Relaxed structures from a DFT study of S on Si's site next to Te on Si's site in Si (Fd-3m)

They can include metastable forms and reference structures, such as a clean host or a free molecule. Learned potentials proposed many of the starting structures, and made any amorphous part.

A periodic cell (SSi214Te), relaxed in HSE06:
216
Lattice="16.3327 0 0 0 0 16.3327 0 -16.3327 0" pbc="T T T"
Si 0.678 -15.65 0.682
Si 6.12 -15.653 0.676
Si 11.564 -15.648 0.69
Si 3.401 -12.933 0.679
Si 8.845 -12.93 0.682
Si 14.287 -12.924 0.69
Si 0.681 -10.199 0.688
Si 6.124 -10.21 0.678
Si 11.569 -10.206 0.682
Si 3.406 -7.49 0.673
Si 8.849 -7.485 0.678
Si 14.293 -7.481 0.677
Si 0.682 -4.765 0.677
Si 6.129 -4.767 0.673
Si 11.573 -4.761 0.679
Si 3.405 -2.042 0.677
Si 8.839 -2.042 0.688
Si 14.289 -2.039 0.682
Si 4.763 -14.29 2.039
Si 10.207 -14.287 2.049
Si 15.65 -14.289 2.043
Si 2.039 -11.569 2.038
Si 7.485 -11.569 2.042
Si 12.926 -11.568 2.049
Si 15.646 -8.851 2.037
Si 4.764 -8.849 2.038
Si 10.208 -8.846 2.042
Si 2.042 -6.131 2.03
Si 7.489 -6.125 2.038
Si 12.93 -6.124 2.039
Si 4.771 -3.403 2.03
Si 10.208 -3.4 2.038
Si 15.651 -3.403 2.034
Si 2.043 -0.679 2.034
Si 7.49 -0.674 2.037
Si 12.928 -0.678 2.043
Si 3.404 -15.654 3.396
Si 8.851 -15.653 3.407
Si 14.288 -15.649 3.402
Si 0.677 -12.924 3.398
Si 6.126 -12.933 3.401
Si 11.571 -12.931 3.413
Si 3.406 -10.214 3.398
Si 8.849 -10.21 3.403
Si 14.293 -10.211 3.407
Si 0.686 -7.505 3.383
Si 6.129 -7.49 3.398
Si 11.572 -7.486 3.401
Si 3.413 -4.774 3.386
Si 8.854 -4.767 3.398
Si 14.293 -4.764 3.396
Si 0.682 -2.043 3.39
Si 6.144 -2.047 3.383
Si 11.563 -2.038 3.398
Si 15.648 -6.158 4.729
Si 2.049 -3.41 4.737
Si 4.798 -0.676 4.729
Si 2.045 -14.283 4.753
Si 7.488 -14.29 4.764
Si 12.934 -14.295 4.778
Si 4.766 -11.572 4.761
Si 10.209 -11.569 4.768
Si 15.649 -11.575 4.772
Si 2.042 -8.857 4.756
Si 7.489 -8.849 4.763
Si 12.93 -8.849 4.764
Si 4.768 -6.129 4.759
Si 10.212 -6.126 4.761
Si 7.497 -3.403 4.756
Si 12.922 -3.405 4.753
Si 10.214 -0.677 4.772
Si 15.654 -0.682 4.752
Si 6.131 -15.654 6.123
Si 11.584 -15.655 6.147
Si 0.673 -15.64 6.104
Si 3.402 -12.931 6.125
Si 8.848 -12.933 6.126
Si 14.294 -12.944 6.147
Si 0.682 -10.21 6.122
Si 6.129 -10.214 6.121
Si 11.572 -10.209 6.126
Si 3.413 -7.502 6.114
Si 8.854 -7.49 6.121
Si 14.293 -7.491 6.123
Si 0.713 -4.829 6.059
Si 6.141 -4.774 6.114
Si 11.57 -4.763 6.125
Si 3.468 -2.074 6.059
Si 8.85 -2.042 6.122
Si 14.279 -2.034 6.104
Si 15.564 -3.56 7.328
Si 2.199 -0.592 7.328
Si 4.774 -14.283 7.482
Si 10.208 -14.289 7.493
Si 15.666 -14.305 7.512
Si 2.044 -11.564 7.483
Si 7.488 -11.569 7.488
Si 12.929 -11.569 7.492
Si 4.771 -8.857 7.485
Si 15.651 -8.853 7.484
Si 10.208 -8.849 7.488
Si 2.049 -6.151 7.478
Si 7.497 -6.131 7.485
Si 12.922 -6.135 7.482
Si 4.79 -3.41 7.478
Si 10.204 -3.405 7.483
Si 7.493 -0.679 7.484
Si 12.945 -0.694 7.513
Si 8.845 -15.65 8.849
Si 14.189 -15.549 8.843
Si 0.683 -12.918 8.844
Si 6.129 -12.924 8.85
Si 11.532 -12.892 8.848
Si 3.405 -10.21 8.845
Si 8.839 -10.199 8.846
Si 14.289 -10.206 8.849
Si 0.682 -7.497 8.845
Si 6.144 -7.505 8.841
Si 11.563 -7.489 8.85
Si 3.468 -4.829 8.814
Si 8.85 -4.765 8.845
Te 0.722 -2.082 8.806
Si 6.136 -2.043 8.845
Si 11.558 -2.044 8.844
Si 3.423 -15.64 8.854
Si 14.279 -4.783 8.854
Si 2.015 -14.305 10.194
Si 7.484 -14.289 10.21
Si 12.866 -14.227 10.224
Si 4.755 -11.575 10.21
Si 15.648 -11.566 10.212
Si 10.185 -11.545 10.217
Si 2.043 -8.853 10.209
Si 7.49 -8.851 10.213
Si 12.928 -8.845 10.21
Si 4.798 -6.158 10.212
Si 10.214 -6.116 10.21
Si 15.654 -6.136 10.205
Si 7.492 -3.403 10.209
Si 12.945 -3.375 10.194
Si 4.775 -0.682 10.205
Si 10.205 -0.676 10.212
Si 2.199 -3.56 10.296
S 15.204 -0.232 10.655
Si 6.125 -15.649 11.572
Si 11.557 -15.642 11.578
Si 3.38 -12.944 11.566
Si 8.837 -12.924 11.573
Si 14.281 -12.917 11.579
Si 0.678 -10.206 11.57
Si 6.12 -10.211 11.567
Si 11.564 -10.198 11.573
Si 3.404 -7.491 11.567
Si 8.85 -7.481 11.567
Si 14.288 -7.486 11.572
Si 0.673 -4.783 11.58
Si 6.131 -4.764 11.567
Si 11.584 -4.741 11.566
Si 3.423 -2.034 11.58
Si 8.845 -2.039 11.57
Si 0.684 -15.549 11.671
Si 14.189 -2.045 11.671
Si 4.749 -14.295 12.925
Si 10.197 -14.283 12.937
Si 2.034 -11.569 12.931
Si 7.477 -11.568 12.934
Si 12.923 -11.557 12.937
Si 4.763 -8.849 12.93
Si 10.207 -8.838 12.934
Si 15.65 -8.845 12.931
Si 2.045 -6.135 12.938
Si 7.488 -6.124 12.93
Si 12.934 -6.11 12.925
Si 4.774 -3.405 12.938
Si 10.208 -3.395 12.931
Si 15.666 -3.375 12.915
Si 2.014 -0.694 12.915
Si 7.484 -0.678 12.931
Si 15.636 -14.227 12.994
Si 12.866 -0.664 12.993
Si 3.38 -15.655 14.276
Si 8.837 -15.648 14.296
Si 14.281 -15.642 14.303
Si 0.679 -12.892 14.328
Si 6.114 -12.932 14.289
Si 11.566 -12.927 14.293
Si 3.401 -10.209 14.287
Si 8.845 -10.206 14.291
Si 14.287 -10.198 14.296
Si 0.677 -7.489 14.297
Si 6.126 -7.486 14.287
Si 11.571 -7.475 14.289
Si 3.402 -4.763 14.29
Si 8.848 -4.761 14.287
Si 14.294 -4.741 14.276
Si 0.683 -2.044 14.302
Si 6.129 -2.038 14.297
Si 11.532 -2.039 14.328
Si 4.766 -6.126 15.648
Si 15.649 -6.116 15.646
Si 4.755 -0.677 15.645
Si 2.034 -14.29 15.652
Si 7.477 -14.287 15.653
Si 12.923 -14.284 15.663
Si 4.759 -11.569 15.651
Si 10.205 -11.566 15.654
Si 15.643 -11.545 15.675
Si 2.039 -8.849 15.651
Si 7.485 -8.846 15.651
Si 12.926 -8.838 15.653
Si 10.209 -6.119 15.651
Si 2.044 -3.405 15.656
Si 7.488 -3.4 15.651
Si 12.929 -3.395 15.651
Si 10.185 -0.671 15.675
Si 15.648 -0.676 15.655
